DFT results

amorphous SiO<sub>2</sub> with a surface F coverage of 4.1 nm⁻², etch step (*O)2SiF2 + CF2(g) → (*O)SiF2-CF2-*O (CF2 inserting into the Si-O back bond), before its 1.61 Å bond breaks, one Si at the site has bonded neighbors F at 1.56, 1.58 Å and O at 1.60, 1.61 Å, simulation cell area 1.45 nm² by transition-state theory on RPBE//r²SCAN+rVV10 (remark: r2SCAN+rVV10 missed its lab check on barriers; one patch of a glass that a learned potential made; one site of one small amorphous model; the surface is metastable, as it has a lower form) => log10 reaction rate (s⁻¹ per free site, from gas, 1 Torr, 25 °C) -14.5, log10 reaction rate (s⁻¹ per free site, from gas, 1 Torr, 250 °C) -7.9, log10 reaction rate (s⁻¹ per free site, from gas, 1 Torr, 600 °C) -4.3
InGaZnO<sub>4</sub> [P2/m], selenium on the oxygen site (SeO), cation-ordered model, O sublattice site surrounded by 1 Ga + 3 In at 2.15 Å on average, spin moment 1 μB at charge +1 and 0 μB at charge 0, higher-energy local minimum at charge +1 by DD-r²SCAN (remark: one charge is never the lowest (negative U)) => mass-weighted displacement ΔQ between charge states +1 and 0 2.95 amu^½ Å, largest single-atom relaxation between charge states +1 and 0 0.23 Å
gaseous GeH2 by PBE0-D3(BJ) => dipole moment μ 0.24 D, energy of the highest occupied molecular orbital -6.96 eV, theoretical frontier orbital energy gap 3.93 eV, E<sub>ZPE</sub> 28.4 kJ mol⁻¹, S°_298 220 J/(mol K), harmonic IR peak position of the most intense band 1917 1/cm
EtOH adsorbed on bare Cu2O(111), intact molecule, surface coverage 0.81 nm^-2 by RPBE-D3//r²SCAN+rVV10 => adsorption energy E<sub>ads</sub> (negative = exothermic) -1.24 eV